DFT results

According to DD-PBE0 on HSE06 geometries, Nb on Si's site in 4H-SiC (P63mc) (4H polytype, charge -1, spin 1, on the quasi-cubic site of Si, about C3v symmetry, nucleus: C with 3 Si at 1.85 Å and 1 Nb at 2.23 Å, 2.23 Å from the atom with the most spin) has a ¹³C isotropic hyperfine parameter a_iso of -11.9 MHz, a dipolar ¹³C hyperfine coupling constant T (A∥ = a_iso + 2T) of -0.09 MHz and a net spin within the atom's Voronoi cell of 0.046 electrons.
According to hybrid DFT (HSE06), a tin–boron defect pair (Sn_C–B_C) in C (Fd3̄m, no. 227) (charge 0, spin 1/2, about C3v symmetry, nucleus: C with 4 C at 1.52 to 1.55 Å, 5.47 Å from the atom with the most spin, mean of 3 alike) has a ¹³C isotropic hyperfine parameter a_iso of 4.07 MHz, a dipolar ¹³C hyperfine coupling constant T (A∥ = a_iso + 2T) of 0.82 MHz, a net spin within the atom's Voronoi cell of 0.005 electrons, an atomic s spin population ρs (PAW sphere) of 0.001 electrons and an atomic p spin population ρp (PAW sphere) of 0.003 electrons.